PBEsol ΔSCF on r2SCAN geometries run on monoclinic HfO₂(001) film with Ti₃AlC(001) top and bottom electrodes, Hf atom (bonded to 4 O at 1.98 to 2.47 Å, 1 Al at 2.97 Å and 1 Ti at 3.19 Å; 3.4 Å from the defect's centre; 2.6 Å into the monoclinic HfO2(001) from the electrode's outer plane) at F on O's site (2.7 Å into the monoclinic HfO2(001) from the electrode's outer plane) in a stack (remark: atoms' shifts narrowly missed their lab check; one small model of the interface; atoms move off their sites; the stack's own moments are left out; a final state screened by an electron from the metal, up to 1 eV under the poorly screened one; the oxide's binding energies are probably too high) finished: Hf 4f binding-energy shift from gaseous HfF₄ (Fermi-level reference for the solid, vacuum-level reference for the gas) = -9.04 eV